First-principles data

Task: estimate the r2SCAN+D4 result for the (210) zinc-blende BiGa surface (#216).
Answer: surface formation energy 0.6 J/m2

Task: estimate the DFT (r2SCAN) result for the (211) tetragonal Ga2SiTe surface (#122).
Answer: surface formation energy 0.7 J/m2

Q: What does DFT (r2SCAN) give for the (011) orthorhombic Ni2MgSc6 surface (#71) (ISPIN = 1)?
A: The surface formation energy is 1.4 J/m2.

Q: What does DFT (r2SCAN) give for the (041) orthorhombic V2NbC surface (#63)?
A: The surface formation energy is 2.9 J/m2.